crystal; space group; method; result
(20-21)-oriented Fe7B3 surface; P63mc, #186; r2SCAN; surface energy 2.7 J/m2
NiCo3S4; C2/m, #12; r2SCAN+rVV10; "density 5.47 g/cm³; energy above competing phases 12 meV/atom; cohesive energy 4.51 eV/atom; states at Fermi level 0.39 per eV per atom"
ZrTcO4; I-4m2, #119; r2SCAN; "largest atomic moment 1.65 μB; magnetisation 0.00 T; lead of parallel spins over the best other order -59 meV per magnetic atom"
Al2SnSi2; P63/mmc, #194; r2SCAN; "density 3.21 g/cm³; energy above competing phases 228 meV/atom; cohesive energy 3.73 eV/atom; states at Fermi level 0.19 per eV per atom"
Fe2GaAl; I4/mmm; r2SCAN; "density 6.73 g/cm³; cohesive energy 4.05 eV/atom; states at Fermi level 0.381 per eV per atom"
Ti5Fe2AlC5; P4/mmm, #123; r2SCAN; "density 5.16 g/cm³; energy above competing phases 54 meV/atom; cohesive energy 6.48 eV/atom; states at Fermi level 0.26 per eV per atom"
HfCo2Be; Fm-3m, #225; r2SCAN; bulk modulus 139 GPa
Pa2ZnC2; I4/mmm, #139; r2SCAN; net moment 0.0 μB/atom